PBEsol (partly with r²SCAN force constants) + T-matrix and Boltzmann transport predicts that silicon-site molybdenum in 3C-carborundum (RTA at 300 K, 1×10^20 uncharged defects per cm³, each with 2 unpaired electrons) (remark: the same calculation in r2SCAN missed its lab check; leaves out scattering by the defect's spin or reorientation; may not be converged in the phonon mesh; from a small supercell, whose images affect the defect strongly) has a frequency below which phonons carry 50% of the heat of 2.9 THz and a phonon MFP Λ at κ_cum/κL = 50% of 370 nm.